r2SCAN+rVV10 predicts that one Cl2 molecule in PSG with a 1:8 P:Si atomic ratio (modeled as Si32P4O74) (at one cell's bottleneck, in a ring of 9 Si and 9 O atoms, centred 1.74 Å from the nearest atom of the undisturbed glass, closest contact Cl to O 2.64 Å, at the transition state) (remark: the glass is a bond-switching model) has a total Bader charge of the molecule of 0.00 e, a bond length of the molecule of 1.994 Å, a Δr_max of the host atoms of 1.01 Å and a glass deformation energy E_def of 1.17 eV.

r2SCAN+rVV10 gives one H2 molecule in amorphous SiN:H containing 20 at.% hydrogen (modeled as Si44N62H26) (at one cell's lowest site, centred 2.26 Å from the nearest atom of the undisturbed glass, closest contact H to H 2.25 Å, at rest) (remark: the glass is a bond-switching model) a total Bader charge of the molecule of 0.00 e, a bond length of the molecule of 0.749 Å, a Δr_max of the host atoms of 0.03 Å and a glass deformation energy E_def of 0.00 eV.

r2SCAN+rVV10 gives one H2O molecule in amorphous-phase Al2O3 (at one cell's lowest site, centred 2.1 Å from the nearest atom of the undisturbed glass, closest contact H to O 1.37 Å, at rest) (remark: a learned potential made the glass; for the intact gas, which may also react with the glass) a total Bader charge of the molecule of -0.08 e, a length of the molecule's longest bond of 1.054 Å, a Δr_max of the host atoms of 0.29 Å and a glass deformation energy E_def of 0.75 eV.

r2SCAN+rVV10 predicts that one H2 molecule in sp²-hybridized amorphous BN (at one cell's lowest site, centred 2.99 Å from the nearest atom of the undisturbed glass, closest contact H to B 2.95 Å, at rest) (remark: the glass is a bond-switching model; for the intact gas, which may also react with the glass) has a total Bader charge of the molecule of 0.00 e, a bond length of the molecule of 0.749 Å, a Δr_max of the host atoms of 0.01 Å and a glass deformation energy E_def of 0.00 eV.

r2SCAN+rVV10 gives one NO molecule in hydrogenated amorphous silicon carbide (a-SiC:H, 42 at.% H, Si40C44H60 cell) (at one cell's lowest site, centred 2.91 Å from the nearest atom of the undisturbed glass, closest contact O to H 2.60 Å, at rest) (remark: the glass is a bond-switching model; the search can miss sites where the gas takes an electron or reacts) a total Bader charge of the molecule of -0.04 e, a fraction of the free-molecule spin retained on the molecule of 0.99, a bond length of the molecule of 1.167 Å, a Δr_max of the host atoms of 0.04 Å and a glass deformation energy E_def of 0.00 eV.

r2SCAN+rVV10 predicts that one NH3 molecule in Si40O40N18C10H14 model of amorphous SiOCN with 11 at.% hydrogen (at one cell's lowest site, centred 2.18 Å from the nearest atom of the undisturbed glass, closest contact N to H 2.12 Å, at rest) (remark: the glass is a bond-switching model) has a total Bader charge of the molecule of 0.03 e, a length of the molecule's longest bond of 1.022 Å, a Δr_max of the host atoms of 0.68 Å and a glass deformation energy E_def of 0.11 eV.

r2SCAN+rVV10 predicts that one triplet O2 molecule in amorphous Si42C10O64 cell representing H-free SiOC with 9 at.% C (at one cell's bottleneck, in a ring of 6 Si, 1 C and 5 O atoms, centred 1.7 Å from the nearest atom of the undisturbed glass, closest contact O to O 2.31 Å, at the transition state) (remark: the glass is a bond-switching model; the search can miss sites where the gas takes an electron or reacts) has a total Bader charge of the molecule of -0.09 e, a fraction of the free-molecule spin retained on the molecule of 0.95, a bond length of the molecule of 1.229 Å, a Δr_max of the host atoms of 0.67 Å and a glass deformation energy E_def of 0.86 eV.

r2SCAN+rVV10 predicts that one NH3 molecule in Si28B24N54C8H10 model of amorphous SiBCN with 8 at.% hydrogen (at one cell's bottleneck, in a ring of 3 Si, 4 B, 1 C and 6 N atoms, centred 1.67 Å from the nearest atom of the undisturbed glass, closest contact H to N 1.84 Å, at the transition state) (remark: the glass is a bond-switching model; for the intact gas, which may also react with the glass; a lower path may be missing) has a total Bader charge of the molecule of -0.02 e, a length of the molecule's longest bond of 1.017 Å, a Δr_max of the host atoms of 0.77 Å and a glass deformation energy E_def of 0.67 eV.

r2SCAN+rVV10 gives one HF molecule in organosilicate glass (SiCOH) with CH3/Si = 2/3 (Si27C18O45H54 model) (at one cell's lowest site, centred 2.37 Å from the nearest atom of the undisturbed glass, closest contact H to O 1.61 Å, at rest) (remark: the glass is a bond-switching model) a total Bader charge of the molecule of -0.05 e, a bond length of the molecule of 0.961 Å, a Δr_max of the host atoms of 0.59 Å and a glass deformation energy E_def of 0.06 eV.

r2SCAN+rVV10 gives one CO molecule in bridged organosilica glass (SiCOH) with 25% CH2 and 75% O bridges (simulated as Si32C16O48H32) (at one cell's lowest site, centred 3.36 Å from the nearest atom of the undisturbed glass, closest contact C to H 2.92 Å, at rest) (remark: the glass is a bond-switching model) a total Bader charge of the molecule of 0.00 e, a bond length of the molecule of 1.136 Å, a Δr_max of the host atoms of 0.04 Å and a glass deformation energy E_def of 0.00 eV.

r2SCAN+rVV10 predicts that one HCl molecule in Si30C10O55H30 model of organosilicate glass (SiCOH) with a methyl-to-silicon ratio of 1:3 (at one cell's bottleneck, centred 1.02 Å from the nearest atom of the undisturbed glass, closest contact H to O 1.89 Å, at the transition state) (remark: the glass is a bond-switching model) has a total Bader charge of the molecule of -0.01 e, a bond length of the molecule of 1.297 Å, a Δr_max of the host atoms of 2.75 Å and a glass deformation energy E_def of 0.63 eV.

r2SCAN+rVV10 predicts that one N2 molecule in densified amorphous SiO2 (at one cell's lowest site, centred 2.83 Å from the nearest atom of the undisturbed glass, closest contact N to O 2.70 Å, at rest) (remark: the glass is a bond-switching model) has a total Bader charge of the molecule of -0.02 e, a bond length of the molecule of 1.112 Å, a Δr_max of the host atoms of 0.12 Å and a glass deformation energy E_def of 0.06 eV.